Computed values

compound  symmetry  case  theory  ionization energy [eV]
SrSn2As2  R-3m  (11-20) surface, 6.3 Å film  r²SCAN  3.97
Ga$_{4}$P$_{3}$Sb  #121  (100) facet, 14.0 Å thin film  r²SCAN  4.75
ScTaO$_{4}$  #10  freestanding sheet, 1 ML  r²SCAN+D3(BJ)  8.35
In$_{4}$GaAs$_{5}$  #82  (100) facet, 9.5 Å thin film  PBEsol+D3  4.63